First-principles data

Within PBE+U, K2Ag3FeO4 [Ibam] is found to have a heat of formation of -0.91 eV per atom. tetragonal GeSiO4 [I-4] (uniaxially strained by -1% along [001]) was studied in DFT-PBEsol, where its average volume per atom equals 15.4 Å³/atom. Within DFT-PBEsol, monoclinic Zn2ZrTiO6 [C2/m] (-1% (001) biaxial strain) is found to have an electron band mass of 1.13 m0. Na4TiP2O9 [Cmme] (+2% uniaxial strain along [001]) was studied in DFT (r2SCAN), where its average volume per atom equals 13.0 Å³/atom.